r2SCAN+rVV10 run on a free-standing (112) film of 8 cation layers cut from tetragonal (P42/nmc) Hf0.5Zr0.5O2, indexed on a 3.6 × 3.6 × 5.2 Å cell, Hf and Zr in alternate planes, at -3% biaxial strain, bare (remark: not checked against measurements; the film left that phase as it relaxed, and what it became depends on the search) finished: average metal–oxygen bond distance for surface O bonded to 2 cations = 2.04 Å, average Bader charge of 2-fold coordinated surface O = -1.23 e, average metal–oxygen bond distance for surface O bonded to 3 cations = 2.13 Å, average Bader charge of 3-fold coordinated surface O = -1.30 e